{"formula": "non-crystalline In–Ga–Zn oxide with [In]:[Ga]:[Zn] = 2:1:1", "case": "Zn atom (bonded to 4 O; 3.17 Å from the defect) at an O vacancy holding one H (charge +1; as H on metal; the missing O was bonded to 1 In and 2 Ga; nearest metals Ga at 1.8 Å, In at 2.0 Å, Ga at 2.7 Å, Zn at 3.2 Å and In at 3.3 Å)", "xc": "r2SCAN", "remark": "such values missed their lab check; a learned potential made the glass; the sign means little, as η is near 1", "⁶⁷Zn C_Q [MHz]": 25.5, "quadrupole asymmetry parameter η": 0.98}
{"formula": "non-crystalline In–Ga–Zn oxide with [In]:[Ga]:[Zn] = 3:1:2", "case": "Zn atom (bonded to 4 O; 3.83 Å from the defect) at an O vacancy (charge +2; the missing O was bonded to 1 In, 1 Ga and 2 Zn; nearest metals Zn at 2.6 Å, Zn at 2.9 Å, Ga at 3.1 Å, In at 3.1 Å and In at 3.4 Å)", "xc": "LAK on r2SCAN geometries", "remark": "such values missed their lab check; a learned potential made the glass; includes a lasting rearrangement of the glass", "⁶⁷Zn C_Q [MHz]": -15.9}
{"formula": "amorphous indium-zinc oxide (1:1 In:Zn)", "case": "Zn atom (bonded to 4 O; 3.50 Å from the defect) at an O vacancy (charge 0; the missing O was bonded to 4 In; nearest metals In at 1.9 Å, In at 2.1 Å, In at 2.2 Å, In at 2.4 Å and Zn at 3.5 Å)", "xc": "HSE06 on r2SCAN geometries", "remark": "such values missed their lab check; a learned potential made the glass; it may ionize in a larger cell", "⁶⁷Zn C_Q [MHz]": 25.5}
{"formula": "a-InGaZnO4 obtained at a quenching rate of 270 K ps⁻¹", "case": "Zn atom (bonded to 5 O; to 4 O without the defect; 2.57 Å from the defect) at interstitial H (charge -1; as a hydroxyl; nearest metals Ga at 2.5 Å, Ga at 2.6 Å, Zn at 2.6 Å, In at 2.7 Å and Ga at 2.8 Å)", "xc": "r2SCAN", "remark": "such values missed their lab check; a learned potential made the glass; it may ionize in a larger cell; metals trap two of the electrons, and in HSE06 such forms are almost never as stable as charge +1; includes a lasting rearrangement of the glass", "⁶⁷Zn C_Q [MHz]": -29.0, "quadrupole asymmetry parameter η": 0.75}
{"formula": "amorphous In-Ga-Zn oxide (In:Ga:Zn = 1:2:1)", "case": "Zn atom (bonded to 5 O; 3.94 Å from the defect) at interstitial H (charge -1; as a hydroxyl; nearest metals Zn at 2.4 Å, Ga at 2.5 Å, Zn at 2.6 Å, Ga at 2.7 Å and Zn at 2.7 Å)", "xc": "LAK on r2SCAN geometries", "remark": "such values missed their lab check; a learned potential made the glass; it may ionize in a larger cell; metals trap two of the electrons, and in HSE06 such forms are almost never as stable as charge +1", "⁶⁷Zn C_Q [MHz]": 17.9}
{"formula": "non-crystalline In–Ga–Zn oxide with [In]:[Ga]:[Zn] = 4:2:3", "case": "Zn atom (bonded to 5 O; 3.69 Å from the defect) at an O vacancy (charge 0; the missing O was bonded to 4 In; nearest metals In at 2.2 Å, In at 2.2 Å, In at 2.4 Å, In at 2.4 Å and In at 3.1 Å)", "xc": "LAK on r2SCAN geometries", "remark": "such values missed their lab check; a learned potential made the glass", "⁶⁷Zn C_Q [MHz]": 19.0}
{"formula": "amorphous In-Zn oxide (In:Zn = 1:5)", "case": "Zn atom (bonded to 4 O; 3.13 Å from the defect) at an O vacancy holding one H (charge +1; as H on metal; the missing O was bonded to 4 Zn; nearest metals Zn at 1.9 Å, Zn at 2.0 Å, Zn at 2.0 Å, Zn at 2.8 Å and Zn at 3.1 Å)", "xc": "LAK on r2SCAN geometries", "remark": "such values missed their lab check; a learned potential made the glass", "⁶⁷Zn C_Q [MHz]": 12.6}
{"formula": "amorphous indium-zinc oxide (1:2 In:Zn)", "case": "Zn atom (bonded to 3 O; 2.83 Å from the defect) at an O vacancy holding one H (charge -1; as H on metal; the missing O was bonded to 1 In and 3 Zn; nearest metals In at 1.9 Å, Zn at 1.9 Å, Zn at 2.3 Å, Zn at 2.4 Å and Zn at 3.6 Å)", "xc": "LAK on r2SCAN geometries", "remark": "such values missed their lab check; a learned potential made the glass; it may ionize in a larger cell; metals trap two of the electrons, and in HSE06 such forms are almost never as stable as charge +1", "⁶⁷Zn C_Q [MHz]": 46.6}